Calculated properties

LDA gives ordered Cd0.75Hg0.25Te (R3m) a lowest optical phonon at the zone centre (negative if imaginary) of 20.41 cm⁻¹.
PBEsol predicts that francium barium strontium fluoride (Fr2BaSrF6) (Fm-3m) (+2% biaxial strain in the (111) plane, other dimensions held) (remark: without LO-TO splitting) has a highest zone-center phonon of 400 cm⁻¹.
r²SCAN gives rubidium strontium tin sulfide (Rb2SrSnS4) (I-42m) a static dielectric constant of 8.2.
PET-MAD-S 1.6+D3(BJ) (machine-learned potential) gives ordered InAs0.6Sb0.4 (R3m) (remark: without LO-TO splitting) a highest zone-center phonon of 222 cm⁻¹.
PET-MAD-S 1.6 (machine-learned potential) predicts that TiOs2Sn (Fm-3m) (on the lattice of TiOs2Ge) has a lowest optical phonon at the zone centre (negative if imaginary) of 215.4 cm⁻¹.
PBEsol predicts that Cd4SnSSe4 (R3m) has a lowest optical phonon at the zone centre (negative if imaginary) of 41.36 cm⁻¹.
PET-MAD-S 1.6 (machine-learned potential) gives Mg6SiSn (Amm2) a volume of 21.2 Å³ per atom.
PET-MAD-S 1.6+D3(BJ) (machine-learned potential) predicts that Zn7S2Se3Te2 (R3m) has a bulk modulus of 62 GPa.
PBEsol predicts that Ba3In2As3P (C2) (at 4 GPa) has a volume of 28.3 Å³ per atom.
PBEsol gives D022 NbPd3 (I4/mmm) (-1.5% biaxial strain in the (110) plane, other dimensions held) a lowest optical phonon at the zone centre (negative if imaginary) of 164.5 cm⁻¹.
r²SCAN gives NaH2N (Pmmn) a highest zone-centre vibration of the computed cell of 3454 cm⁻¹.
HSE06 predicts that iron gallium silicide (Fe3GaSi2) (P6/mmm) (+0.8% biaxial strain in the (0001) plane) has a calculated band gap of 0.00 eV.
PET-OMat-S (machine-learned potential) predicts that sodium lutetium telluride (NaLuTe2) (R-3m) has an elastic constant C44 of 15.50 GPa, a Poisson's ratio (Hill average) of 0.254, a longitudinal speed of sound in a polycrystal of 2.989 km/s, a transverse speed of sound in a polycrystal of 1.716 km/s and an elastic Debye temperature of 180.3 K.
r²SCAN predicts that Au5Cu4 intermetallic (I4/mmm) (remark: doubtful: two programs disagree under PBEsol) has a lattice constant a of 8.689 Å.
LDA gives Ag2GeMoN4 (I-4) a hole mass (harmonic mean over directions) of 1.171 m_e.
LDA+SOC gives MgTiRuIr intermetallic (F-43m) (-2% biaxial strain in the (111) plane) a density of states within about 0.2 eV of the Fermi level of 0.708 states/eV per atom and a mean Fermi velocity of 4.154 10⁵ m/s.
PBEsol predicts that Ga2AsN (P-4m2) has a volume of 16.4 Å³ per atom.
r²SCAN gives LaRuNiP2 (I-4m2) a density of states within about 0.2 eV of the Fermi level of 0.781 states/eV per atom, a Drude plasma energy (mean over directions) of 2.955 eV, a Drude plasma energy (in the basal plane) of 3.147 eV, a Drude plasma energy (along c) of 2.528 eV, a resistivity times mean free path, ρλ (mean over directions) of 16.54 10⁻¹⁶ Ω m² and a resistivity times mean free path, ρλ (in the basal plane) of 15.24 10⁻¹⁶ Ω m².
LDA predicts that CuGePS (R3m) (remark: doubtful: it includes the strain energy of another functional's geometry) has a formation energy of -0.28 eV per atom.
PBEsol gives Zr2N2S (I4/mmm) a formation energy of -1.58 eV per atom.
TM gives lead vanadium oxide (Pb2VO4) (I4/mmm) a formation energy of -1.74 eV per atom.
MACE-MPA-0 (machine-learned potential) predicts that YScZn6 intermetallic (P4/mmm) has an elastic constant C44 of 39.47 GPa, a Poisson's ratio (Hill average) of 0.298, a longitudinal speed of sound in a polycrystal of 4.245 km/s, a transverse speed of sound in a polycrystal of 2.279 km/s and an elastic Debye temperature of 294.8 K.
r²SCAN gives TaNb2Au6 intermetallic (R-3m) (at 4 GPa) a calculated band gap of 0.00 eV.
PBEsol predicts that ScNbAs (P4/nmm) has a resistivity times mean free path, ρλ (along c) of 30.76 10⁻¹⁶ Ω m².